| crystal | system | method | remark | result |
|---|---|---|---|---|
| monoclinic ZnAs2 (100)/trigonal Sm2O2Se (01-11) stack | - | r2SCAN+rVV10 | - | work of separation 0.53 J/m²; shortest distance across 2.05 Å; interface dipole 0.73 eV |
| hexagonal CdSe (10-10)/cubic PbS (111) interface | - | r2SCAN+rVV10 with HSE06 band edges | - | valence offset (film less substrate) -1.13 eV |
| NiSi(001)/Si(001), Cl interstitial at the interface | impurity sheet density 1.12×10¹⁴ cm⁻² | HSE06 | another sort of site lies lower; an idealized interface; the same calculation in r2SCAN failed its lab check | shift of the electron barrier (doped less clean) -0.15 eV |
| Cd0.125Mg0.875S/Zn0.9375Mg0.0625Se on GaAs(110) | - | HSE06 with spin–orbit coupling | - | electron barrier from the first layer into the second -0.325 eV; hole barrier from the first layer into the second -1.358 eV; calculated first layer's gap 4.055 eV; calculated second layer's gap 2.373 eV |
| crystalline Mo3ZrN4 on amorphous ZrO2 | - | r²SCAN | a learned potential made the glass; this method failed its lab check | effective work function 3.598 eV |
| film of PtSi on Si (001), with Mg segregated at the interface | - | r2SCAN with HSE06 band edges | this method failed its lab check | electron barrier 0.61 eV; hole barrier 0.51 eV |
| Rh (111) deposited on MgWO4 (010) (wolframite structure) | - | r2SCAN+rVV10 with HSE06 band edges | - | electron barrier 1.02 eV |
| spinel ZnRh2O4 (110)/monoclinic BaBiO3 (10-1) stack | - | r2SCAN+rVV10 | - | work of separation 2.30 J/m²; shortest distance across 1.93 Å; interface dipole 0.32 eV |